Computed values

Within r2SCAN+rVV10, a neutral Cu vacancy in Cu2 Te3 Y1 (C2/m, monoclinic) is found to have a change of the net moment by a vacancy of 0.00 μB.
Within r2SCAN+rVV10, a neutral Te vacancy in Bi3 Sb1 Te6 (P21/m, monoclinic) is found to have a change of the net moment by a vacancy of 0.00 μB.
Within r2SCAN+rVV10, a neutral I vacancy in HgC3NH10I3 (P21/c, monoclinic) is found to have a change of the net moment by a vacancy of 1 μB.
Within HSE06, a neutral S vacancy in Cd4 Hg1 S5 (R3m, rhombohedral) is found to have a change of the net moment by a vacancy of 0.00 μB.
Within r2SCAN, a neutral N vacancy in Hf2ZrN (P63/mmc) is found to have a change of the net moment by a vacancy of 0.00 μB.
Within r2SCAN+U, a neutral Mn vacancy in Mn4Ta2O9 (P-3c1) is found to have a change of the net moment by a vacancy of 3 μB.
Within r2SCAN, a neutral O vacancy in WSiO5 (Pnma) is found to have a change of the net moment by a vacancy of 0.99 μB.
A neutral Ga vacancy in Ga1 Pd1 Sc1 (Pnma, orthorhombic) was studied in PBEsol, where its change of the net moment by a vacancy equals 0.00 μB.
A neutral C vacancy in C1 Pb1 Zr2 (P63/mmc, hexagonal) was studied in r2SCAN, where its change of the net moment by a vacancy equals 0.00 μB.
A neutral Ag vacancy in Ag1 In1 Te3 Zn1 (C2221, orthorhombic) was studied in r2SCAN+rVV10, where its change of the net moment by a vacancy equals 0.00 μB.
A neutral Te vacancy in Bi2 Sb1 Te3 (P-3m1, trigonal) was studied in r2SCAN+D4, where its change of the net moment by a vacancy equals 0.00 μB.
Within r2SCAN+rVV10, a neutral Au vacancy in Au3 Te4 Ti1 (P-43m, cubic) is found to have a change of the net moment by a vacancy of 0.00 μB.
Within r2SCAN, a neutral Sn vacancy in Ag4 Ba3 Sn4 (Immm, orthorhombic) is found to have a change of the net moment by a vacancy of 0.00 μB.
Within r2SCAN, a neutral In vacancy in Sc4In3Al (Im-3m) is found to have a change of the net moment by a vacancy of 0.00 μB.
A neutral Cd vacancy in Cd3 Te4 Zn1 (P-43m, cubic) was studied in r2SCAN+rVV10, where its change of the net moment by a vacancy equals 0.00 μB.
A neutral Cu vacancy in Ag1 Cu1 Ga2 Se4 (I-4, tetragonal) was studied in r2SCAN, where its change of the net moment by a vacancy equals 0.00 μB.
Within r2SCAN+rVV10, a neutral S vacancy in Cs1 Hf4 S8 (R-3m, rhombohedral) is found to have a change of the net moment by a vacancy of 0.00 μB.
A neutral N vacancy in Th2AsON (P3m1) was studied in r2SCAN, where its change of the net moment by a vacancy equals 0.00 μB.
Within r2SCAN+rVV10, a neutral Ag vacancy in Ag2 Mg1 Zn1 (Fm-3m, cubic) is found to have a change of the net moment by a vacancy of 0.00 μB.
Within r2SCAN, a neutral C vacancy in Hf3TiC4 (Pm-3m) is found to have a change of the net moment by a vacancy of 0.00 μB.
A neutral S vacancy in In1 S3 Si1 (P-31m, trigonal) was studied in r2SCAN+rVV10, where its change of the net moment by a vacancy equals 0.00 μB.
A neutral N vacancy in Al1 N1 Ti3 (Cmcm, orthorhombic) was studied in r2SCAN, where its change of the net moment by a vacancy equals 0.00 μB.
Within r2SCAN, a neutral S vacancy in Cu1 Pt1 S2 Sb1 (Cmc21, orthorhombic) is found to have a change of the net moment by a vacancy of 0.00 μB.
A neutral Sb vacancy in La1 O4 Sb1 (P21/c, monoclinic) was studied in r2SCAN+rVV10, where its change of the net moment by a vacancy equals 1 μB.